Calculated properties

Compound	System	Functional	Remark	Result
reaction Ni(EtCp)2* → Ni(cyclo[C(CHCH3)CHCHCHCH])(EtCp)* + H* on Ni/Si-terminated NiSi(111) precovered with 1.3 (EtCp) per nm²	1.54 nm² cell	optB88-vdW//rev-vdW-DF2	this method puts whole depositions too far uphill	energy change of the surface reaction, each species adsorbed on its own -1.09 eV
Ge(111), with one H on each top Ge atom	etch step (*Ge)2GeF2 + F2(g) → (*Ge)GeF3 + *GeF (F2 breaking the Ge-Ge back bond; once the site has reacted with 1 HF), 1.25 nm² cell	RPBE//r2SCAN+rVV10	not checked against measurements	reaction energy at the most favourable site found (product relative to separated reactants) -5.11 eV
SiHCl₃(ads) → SiHCl₂(ads) + Cl(ads) on MoSi₂(112) (tetragonal, Si termination, O precoverage 12.1 nm⁻²)	1.24 nm² cell	r2SCAN+rVV10//rev-vdW-DF2	not checked against measurements; the surface itself rearranges; the layer has a lower arrangement that the search missed; may include a further rebuilding of the surface	energy change of the surface reaction, each species adsorbed on its own -0.06 eV
reaction Zr(CH3NCH2)(N(CH3)2)* → Zr(N(CH3)2)* + CH3NCH2* on Al-terminated D023-ZrAl3(110)	-	r2SCAN+rVV10//rev-vdW-DF2	this method puts whole depositions too far uphill	energy change of the surface reaction, each species adsorbed on its own 1.08 eV
bare amorphous Al₂O₃ surface	ligand transfer O* + MoF6 → O-MoF5* + F*, which hands F to a top Al atom (originally bonded to 3 O), 1.11 nm² cell	rev-vdW-DF2//r2SCAN+rVV10	not checked against measurements; one patch of a glass that a learned potential made	ΔE_rxn (separated reactants → product) -2.23 eV
surface reaction CH₂CHCH₂* + O* ⟶ CH₂CHCH* + OH* on the Rh(100) slab	-	rev-vdW-DF2	not checked against measurements	energy change of the surface reaction, each species adsorbed on its own -0.16 eV
the reaction Ni(tmeda)Cl* + Al(CH3)3Cl* → Ni(tmeda)(CH3)Cl* + Al(CH3)2Cl* on Ni(111)	tmeda: tetramethylethylenediamine	optB88-vdW//rev-vdW-DF2	this method puts whole depositions too far uphill; a bond is so stretched that an adsorbate may be little more than its pieces; a pose with a barely broken bond is lower	energy change of the surface reaction, each species adsorbed on its own 0.63 eV
reaction ZrCl₄* + SiCl₃* → ZrCl₃* + SiCl₄* on Si-terminated ZrSi₂(021) (axes c < a < b)	-	optB88-vdW//rev-vdW-DF2	this method puts whole depositions too far uphill	energy change of the surface reaction, each species adsorbed on its own 0.98 eV
loss of one H atom from adsorbed CH₃O to the Al/Ru-terminated RuAl(110) surface, leaving HCHO* and H*	-	r2SCAN+rVV10//rev-vdW-DF2	not checked against measurements; the slab's lower magnetic state isn't used	energy change of the surface reaction, each species adsorbed on its own -0.39 eV
β-Si3N4(0001) with 6.0 NH2 and 6.0 NH per nm²	etch step (*N)2Si(OH)2 + HF(g) → (*N)SiF(OH)2 + *NH (HF breaking the Si-N back bond; once the site has reacted with 1 H2O; the site also has a dative bond to *NH2), 1.50 nm² cell	r2SCAN+rVV10	not checked against measurements; includes the relief of any strain from the step before; other bonds change too	ΔE (separated reactants → product) -1.98 eV
Nb₂O₅ in the amorphous state	reaction Nb-O + H2S → Nb-SH + H-O of one molecule with one Nb-O bond, at one 3.39 Å bond picked for a low transition state, with the attacked Nb bonded to 5 O, and the leaving O to 2 Nb at angles of 113° and 134° to the bond	PBE0-D3(BJ) on r2SCAN+rVV10 geometries	the same calculation in r2SCAN+rVV10 missed its lab check on reaction energies; a learned potential made the glass; other bonds change too; the search is unsure in glasses with a metal; the attacked bond doesn't fully break; counted from a lower form of the glass	energy of reaction from the separated gas molecule and glass, negative when energetically favored -0.62 eV
SiH₃Cl* → SiH₂Cl* + H* step on CsCl-type RuSi(110) with Ru/Si termination and a PF₃ precoverage of 3.1 nm⁻²	0.97 nm² cell	optB88-vdW//rev-vdW-DF2	not checked against measurements; it may split as it lands	energy change of the surface reaction, each species adsorbed on its own -0.21 eV
ligand-dissociation step Pt(cyclo[CCHCHCHCH])* ⟶ Pt* + cyclo[CCHCHCHCH]* at the Pt(111) surface	-	rev-vdW-DF2	this method puts whole depositions too far uphill; an adsorbate's ring lies on the surface, and has nearly left its metal	energy change of the surface reaction, each species adsorbed on its own 0.63 eV
SiFI₃* → SiI₃* + F* on the Si-terminated Mo₅Si₃(110) surface	-	RPBE//rev-vdW-DF2	not checked against measurements	energy change of the surface reaction, each species adsorbed on its own -0.54 eV
the reaction SiH2Cl2* → SiH2Cl* + Cl* on Si-terminated NbSi2(10-12) precovered with 7.8 CH3O per nm²	1.53 nm² cell	optB88-vdW//rev-vdW-DF2	not checked against measurements; the surface itself rearranges; an adsorbed state may be short-lived; it may split as it lands; the layer rearranges into a higher form than its reference, and a lower one may exist	energy change of the surface reaction, each species adsorbed on its own 0.51 eV
reaction Al(CH3)* → Al* + CH3* on Al/Ni-terminated NiAl(110) precovered with 5.3 Al(CH3) per nm²	0.94 nm² cell	rev-vdW-DF2	this method puts whole depositions too far uphill	energy change of the surface reaction, each species adsorbed on its own 1.33 eV
fluorinated silica glass (SiOF) at 7 at.% F (simulated as Si₃₆F₈O₆₈)	reaction Si-O + H2S → Si-SH + H-O of one molecule with one Si-O bond, at one 1.62 Å bond picked for a low transition state, with the attacked Si bonded to 1 F and 3 O, and the leaving O to 2 Si at an angle of 122° to the bond	r2SCAN+rVV10	this method missed its lab check on reaction energies; the glass is a bond-switching model	energy of reaction from the separated gas molecule and glass, negative when energetically favored 0.63 eV
reaction cyclo[CH(SiH₂)CHCHCHCH]* → cyclo[CH(SiH)CHCHCHCH]* + H* on Si-terminated HfSi(210) (axes b < c < a)	-	rev-vdW-DF2	not checked against measurements	energy change of the surface reaction, each species adsorbed on its own 0.01 eV
Re(0001) at a terrace loading of 1.0 O/nm²	etch step *Re + *O → ReO(g) (the Re is an adatom, and takes O from the terrace), 1.05 nm² cell	RPBE//r2SCAN+rVV10	not checked against measurements; the open-shell product is less sure	overall reaction energy to the desorbed products 6.03 eV; energy change on desorption of the gaseous product 5.17 eV; desorption energy of the gaseous product from its lowest adsorbed form found 5.63 eV
MoNF₅* + H* → MoNF₄* + HF* on the Mo/N-terminated β-Mo₂N(001) surface	-	rev-vdW-DF2	this method puts whole depositions too far uphill	energy change of the surface reaction, each species adsorbed on its own 0.01 eV
Ta(NH₂)(HI)I₄* decomposition to Ta(NH₂)I₄* and HI* over the N-terminated (101̄1) facet of epsilon-TaN	-	rev-vdW-DF2	this method puts whole depositions too far uphill	energy change of the surface reaction, each species adsorbed on its own -3.62 eV
otherwise bare GaAs(110)	reaction Cl* + H* → HCl(g) (recombinative desorption) at two top atoms that face each other across a trough (Ga-Cl and As-H), 1.35 nm² cell	RPBE//r2SCAN+rVV10	not checked against measurements	reaction energy with products at infinite separation 0.52 eV
the reaction Al(dmap)Cl* → AlCl* + dmap* on Al/Cu-terminated θ-CuAl2(101)	dmap: 1-dimethylamino-2-propoxide	RPBE//rev-vdW-DF2	this method puts whole depositions too far uphill	energy change of the surface reaction, each species adsorbed on its own 0.64 eV
otherwise H-covered Si(001)-2×1, with its top layer of Ge	reaction Ga(C2H5)2* → GaH(C2H5)* + C2H4(g) (β-hydride elimination; the group's β H atom goes to the Ga atom that bore the alkyl) at the two atoms of one dimer (Ge-Ga(C2H5)2 and Ge-H), 2.36 nm² cell	RPBE//r2SCAN+rVV10	not checked against measurements	reaction energy ΔE with the products at infinite separation 0.96 eV; reaction energy to the adsorbed products, before desorption 0.95 eV; energy required to desorb the gaseous product 0.01 eV
reaction MoCp2Cl2* + H* → MoCpCl2* + CpH* on Mo(110)	-	rev-vdW-DF2	this method puts whole depositions too far uphill	energy change of the surface reaction, each species adsorbed on its own -2.24 eV
Si-rich a-SiN:H with 13 at.% H (Si₅₂N₅₆H₁₆ model)	reaction Si-Si + NH3 → Si-NH2 + H-Si of one molecule with one Si-Si bond, at one 2.37 Å bond picked for a low product, with the attacked Si bonded to 3 N and 1 Si, and the leaving Si to 3 N and 1 Si at angles of 98°, 98° and 117° to the bond	rev-vdW-DF2 on r2SCAN+rVV10 geometries	the same calculation in r2SCAN+rVV10 missed its lab check on reaction energies; the glass is a bond-switching model	energy of reaction from the separated gas molecule and glass, negative when energetically favored -2.22 eV
Si(100)-(2×1) saturated with coadsorbed NH₂ and H (one of each per dimer, NH₂ in a same-side arrangement along the row)	etch step (*Si)2(*SiH)Si(NH2) + HBr(g) → (*Si)2SiBr(NH2) + *SiH2 (HBr breaking the Si-Si dimer bond), 1.18 nm² cell	HSE06-D3(BJ)//r2SCAN+rVV10 with a ωB97M-V cluster correction	not checked against measurements	ΔE (separated reactants → product) -1.24 eV
ZrSiO₄ in the amorphous state	reaction Si-O + H2 → Si-H + H-O of one molecule with one Si-O bond, at one 1.61 Å bond picked for a low transition state, with the attacked Si bonded to 4 O, and the leaving O to 1 Si and 1 Zr at an angle of 126° to the bond	r2SCAN+rVV10	this method missed its lab check on reaction energies; a learned potential made the glass; the search is unsure in glasses with a metal; the attacked bond doesn't fully break	energy of reaction from the separated gas molecule and glass, negative when energetically favored 0.89 eV
amorphous SiOCN with 11% H (modelled as Si40O40N18C10H14)	reaction Si-O + CH3OH → Si-OCH3 + H-O of one molecule with one Si-O bond, at one 1.6 Å bond picked as typical, with the attacked Si bonded to 3 O and 1 C, and the leaving O to 2 Si at an angle of 120° to the bond	rev-vdW-DF2 on r2SCAN+rVV10 geometries	the same calculation in r2SCAN+rVV10 missed its lab check on reaction energies; the glass is a bond-switching model; other bonds change too; the attacked bond doesn't fully break	energy of reaction from the separated gas molecule and glass, negative when energetically favored 1.74 eV
elementary step cyclo[CCHCHCHCHCH]* + O* -> cyclo[CCCHCHCHCH]* + OH* on the Ir(100) surface	-	optB88-vdW//rev-vdW-DF2	not checked against measurements	energy change of the surface reaction, each species adsorbed on its own -0.35 eV
surface reaction Ni(CH₃CH(CH₃)NC(CH₃)NC(CH₃)CH₃)(ads) → Ni(ads) + CH₃CH(CH₃)NC(CH₃)NC(CH₃)CH₃(ads) on Ni₂Al₃(101̄1) (Al termination)	-	optB88-vdW//rev-vdW-DF2	this method puts whole depositions too far uphill	energy change of the surface reaction, each species adsorbed on its own -0.16 eV
Al* + Ti(CH₃)Cl₃* → AlCl* + Ti(CH₃)Cl₂* on Al-terminated Al₃Ti(110)	-	optB88-vdW//rev-vdW-DF2	this method puts whole depositions too far uphill	energy change of the surface reaction, each species adsorbed on its own 0.11 eV